DFT results

crystal & space group & case & theory & remark & magnetic moment [μB/atom] & measured \\
\hline
PbCoAg$_2$ & Fm$\bar{3}$m & - & r²SCAN+rVV10 & not the ground state & 0.49 & - \\
Zn$_4$Mn$_3$Fe & P4/mmm & biaxially strained by +3% in the (001) plane & LAK & - & 1.63 & - \\
iridium(IV) oxide (IrO$_2$) & Fm$\bar{3}$m & with the lattice vectors of HfO$_2$ & LDA & - & 0.00 & - \\
rhombohedral lanthanum orthochromite & - & - & r2SCAN & - & 0.00 & - \\
Cu2O8SSe & Amm2 & - & PBE+U & - & 0.17 & - \\
Mn$_2$CrIn$_3$O$_9$ & Cmcm & - & r2SCAN & - & 0.73 & - \\
KMoIn2F6 & Fm-3m & - & PBE & - & 0.30 & - \\
NiPd & P$\bar{3}$m1 & - & revPBE & - & 0.50 & - \\
DyFeCo4 & P-6m2 & - & PBEsol & - & 2.12 & - \\
LiFeAs & P4/nmm & +1.5% uniaxial strain along [001] & rev-vdW-DF2 & - & 0.10 & - \\
BiMn2VO7 & Cm & +2% biaxial strain in the (001) plane, other dimensions held & LAK & - & 0.73 & - \\
manganese ditelluride (MnTe$_2$) & Fd$\bar{3}$m & - & r2SCAN & - & 1.03 & - \\
Ni$_2$CaO$_4$ & I4$_1$/a & - & PBEsol & - & 0.29 & - \\
Al$_4$NiCo$_2$Ir & Pmmm & biaxially strained by -2.25% in the (001) plane & r2SCAN & - & 0.15 & - \\
tetrairon mononitride (Fe$_4$N) & P$\bar{4}$3m & - & PBE & - & 1.78 & Fe4N (γ' perovskite-type, Pm-3m): saturation moment per atom 1.74 μB (powder, 80 K, saturation magnetization) \\
Cr$_3$KO$_8$ & C2/m & +2% strain along [001], no Poisson relaxation & LDA & - & 0.25 & - \\